Simulation summary

formula & case & method & remark & result \\
\hline
the reaction Ru(PhEt)(chd)* → Ru(cyclo[CH2CHCHCHCHCH])(PhEt)* + H* on Ru(0001) precovered with 5.0 H per nm² & 1.59 nm² cell, PhEt: ethylbenzene, chd: 1,3-cyclohexadiene & RPBE//rev-vdW-DF2 & the search may have missed a lower arrangement of the layer; any barrier to entering the layer is left out & apparent activation barrier, referenced to the gas-phase reactant 1.26 eV \\
a-SiOCN (11 at.% H, Si40O40N18C10H14 supercell) & reaction Si-O + H2 → Si-H + H-O of one molecule with one Si-O bond, at one 1.63 Å bond picked as typical, with the attacked Si bonded to 3 O and 1 C, and the leaving O to 2 Si at an angle of 160° to the bond & rev-vdW-DF2 on r²SCAN+rVV10 geometries & not checked against measurements; the glass is a bond-switching model & energy of the molecular precursor state relative to the gas-phase molecule plus the empty glass 0.27 eV \\